DFT results

We ran r²SCAN+rVV10//rev-vdW-DF2 on the reaction CHC* → CH* + C* on Ru/Si-terminated CsCl-type RuSi(110) precovered with 14.4 Si per nm² (0.97 nm² cell) (remark: not checked against measurements; an adsorbed state may be short-lived; the surface itself rearranges) and found that its reaction energy (each species adsorbed separately) is -0.91 eV.
When RuCp2 adsorbed on Ru(0001) is calculated with detailed balance with unit sticking on r²SCAN+rVV10//rev-vdW-DF2 (remark: the same calculation in rev-vdW-DF2 missed its lab check on binding energies), the log10 of the desorption rate constant in s⁻¹ (200 °C) is 0.9.
When InP:Hg (F-43m, N_Hg = 3.1×10²⁰ cm⁻³, 1.56% of In sites) (neutral dopant repeated periodically, cell clamped at the dopant-free r2SCAN+rVV10 lattice, SO coupling ignored) is calculated with TASK on r²SCAN geometries (remark: not checked against measurements), the number of free holes per dopant is 1.
When a W atom (bonded to 2 O at 2.05 to 2.07 Å and 6 W at 2.69 to 3.23 Å; bonded to the added O; in the electrode's outer plane that the polarization points towards) at interstitial O (1.9 Å into the orthorhombic Hf0.5Zr0.5O2 from the electrode's outer plane that the polarization points towards) in a stack of W(001)/orthorhombic Hf0.5Zr0.5O2/W(001) stack with 6.0 extra O atoms per nm² is calculated with PBEsol ΔSCF on r²SCAN geometries (remark: atoms' shifts narrowly missed their lab check; one small model of the interface; the stack has a lower, rebuilt form; includes a wider rearrangement of the stack), the core-level W 4f binding-energy shift (relative to the same atom without the defect) is 0.41 eV, the initial-state part of the W 4f shift (relative to the same atom without the defect) is 0.41 eV and the final-state (screening) part of the W 4f shift (relative to the same atom without the defect) is 0.00 eV.
When Re in an interstitial position in HfC [#225] is calculated with optB86b-vdW on r²SCAN geometries (remark: not checked against measurements), the solution energy (against bulk Re) is 10.01 eV.
When SiH3SiHSiH3 adsorbed on (112)-oriented, Si-terminated tetragonal WSi2 after predeposition of 14.5 Si atoms per nm² (slab area 1.24 × 10⁻¹⁴ cm² per cell) is calculated with r²SCAN+rVV10//rev-vdW-DF2 (remark: the same calculation in rev-vdW-DF2 missed its lab check on clean surfaces; an adsorbed state may be short-lived; the search may have missed a lower arrangement of the layer), the formation energy (against SiH4(g) and H2(g)) is -1.24 eV and the change in adsorption energy from the clean surface (positive if weaker) is -0.09 eV.
When wurtzite ZnO doped with Sc (12.5% of cation sites), charge-compensated by cation vacancies (6.25% of cation sites) (unstressed single-domain crystal, disorder represented by a single Zn39Sc6O48 quasirandom cell) is calculated with r2SCAN (remark: not checked against measurements), the elastic constant C11 is 175 GPa, the elastic constant C12 is 109 GPa, the elastic constant C13 is 91 GPa, the elastic constant C33 is 147 GPa and the elastic constant C44 is 36 GPa.
When an O interstitial adjacent to a Ga dopant on an Al site in alpha-Al2O3 [#167] (charge +1, spin 1/2, about C1 symmetry, nucleus: O with 1 O at 1.32 Å and 2 Al at 1.88 to 2.03 Å, 1.32 Å from the atom with the most spin) is calculated with HSE06, the principal ¹⁷O hyperfine value (smallest in size) is 25.1 MHz, the principal ¹⁷O hyperfine value (middle in size) is 28.2 MHz, the principal ¹⁷O hyperfine value (largest in size) is -131 MHz and the core-polarization part of the isotropic ¹⁷O hyperfine coupling is 41.4 MHz.